Calculated properties

| crystal | space group | functional | remark | net magnetization [μB/atom] |
|---|---|---|---|---|
| TiSiSe | P4/nmm | r2SCAN+rVV10 | - | 0.0 |
| Ti5Al4CaN10 | P3m1 | DFT (r2SCAN) | - | 0.0 |
| HfRu2Si | Fm-3m | r2SCAN+rVV10 | - | 0.0 |
| Gd4Ba3O9 | R32 | DFT (r2SCAN) | the magnetic order is undecided | 0.0 |
| BN | Pm | hybrid DFT (HSE06) | - | 0.0 |
| ZrHfSe2S4 | Pm | r2SCAN+rVV10 | - | 0.0 |
| AlMg2Y2LiB12 | Pnma | DFT (r2SCAN) | - | 0.0 |
| Re3WO | P-3m1 | DFT (r2SCAN) | - | 0.0 |
| GaBiSb2O8 | C2/c | DFT (r2SCAN) | - | 0.0 |
| La2SbTe3 | P-4m2 | r2SCAN+rVV10 | - | 0.0 |
| Cs2TiSnW2O16As2 | P3 | DFT (r2SCAN) | - | 0.0 |
| Zn2SrF6 | P-31m | DFT (r2SCAN) | - | 0.0 |
| HgMg2Te3 | P6_1 | DFT (r2SCAN) | - | 0.0 |
| TaTiCaLiO6 | P-1 | DFT (r2SCAN) | - | 0.0 |
| TaVPt4 | Pmmm | DFT (r2SCAN) | - | 0.0 |
| alpha-MnS | - | DFT (r2SCAN) | - | 0.0 |